{"formula": "CuNiPd4Sn2", "sg": "Pmmm", "xc": "MACE-MPA-0 (machine-learned potential)", "formation energy from the elements [eV per atom]": -0.4}